FeCoNi5Pt (Immm) | rVV10 (remark: doubtful: it includes the strain energy of another functional's geometry) | energy of mixing ΔE$_{mix}$ (reference states: FeCoPt$_{6}$ and FeCoNi$_{6}$, both in space group Fm$\bar{3}$m) -3.365 meV per atom